Calculations on xenon difluoride (XeF<sub>2</sub>) (#139) with rVV10 yield a lowest zone-center optical phonon frequency (negative if imaginary) of 125.0 cm-1.